Crystal	System	Functional	Remark	Vertical transition level relative to the valence band maximum of ZnO, q = +1 → +2 [eV]	E_relax after vertical transition (+1 → +2) [eV]	Total mass-weighted displacement, +2/+1 [amu^½ Å]
an O vacancy near the interface of amorphous Al2O3 on ZnO(11-20)	5.3 Å into the amorphous Al2O3 from interface 2, at a site bonded to 3 Al	DFT-HSE06	one site in one model; one charge is only metastable; a nearby site is lower; a lower state of another sort isn't counted; not converged with the cell's size; a lower structure may be missing; this method missed its lab check; includes rebonding	1.40	3.08	14.3